Simulation summary

r2SCAN+rVV10 gives Cd4ZnS4Te in Imm2 an E_form of -0.77 eV per atom.

WC gives the (101) surface of SrCa2Au3 in P4/mmm (6.9 Å film) a specific surface energy of 1.10 J m⁻².

HSE03+SOC gives a (101̄0)-oriented Zn₃S₂Te surface in P6₃mc (t_film = 6.8 Å) (remark: doubtful: it includes the strain energy of another functional's geometry) a specific surface energy of 0.54 J m⁻².

r2SCAN meta-GGA predicts that Pb substituting for Sb in Zr5TaSb2 in C2/c (1 in 8) has a substitution energy of 1.20 eV.

HSE06 hybrid DFT predicts that a neutral H interstitial in Zr3ZnIn2 in P4/mmm (24-atom cell, from the pure elements) (remark: doubtful: it includes the strain energy of another functional's geometry) has a defect formation enthalpy ΔH_f of 0.18 eV.

DFT (PBEsol) predicts that a (001)-oriented MoNi₂ surface in Cmcm (t_film = 4.2 Å) has a specific surface energy of 2.48 J m⁻².

r2SCAN meta-GGA gives a (001)-oriented LaIr₄Ge₆ surface in I4̄2m (t_film = 13.4 Å) a workfunction of 4.87 eV.

r2SCAN meta-GGA predicts that a (110)-oriented MnPt₂Al surface in P4/mmm (t_film = 12.1 Å) (remark: not the ground state) has a specific surface energy of 1.74 J m⁻².